Calculated properties

Within r2SCAN+rVV10, NiMoF6 (R-3, #148) (remark: doubtful) is found to have a hole mass (harmonic mean over directions) of 4.496 m_e.
Within r²SCAN, Ca2V2O7 (C2/m, #12) (remark: doubtful) is found to have a hole mass (harmonic mean over directions) of 3.733 m_e.
Pb3S2Br2 (C2/m, #12) was studied in r²SCAN, where its hole mass (harmonic mean over directions) equals 0.388 m_e.
Within GGA-PBEsol, ScCu2GaO4 (P-3m1, #164) (remark: doubtful) is found to have a hole mass (harmonic mean over directions) of 1.021 m_e.
Within r²SCAN, ScAlO3 (Pmc21) is found to have a hole mass (harmonic mean over directions) of 1.023 m_e.
B4PAsSb2 (R3m) was studied in r²SCAN, where its hole mass (harmonic mean over directions) equals 0.222 m_e.
NaYIn2Br6 (R3) was studied in r²SCAN (remark: doubtful), where its hole mass (harmonic mean over directions) equals 2.854 m_e.
Rb2MgCdAs2 (P-4m2, #115) was studied in GGA-PBEsol, where its hole mass (harmonic mean over directions) equals 0.458 m_e, its shear modulus (Hill average) equals 16.59 GPa, its Young's modulus (Hill average) equals 40.87 GPa, its elastic constant C11 equals 63.97 GPa and its elastic constant C12 equals 9.65 GPa.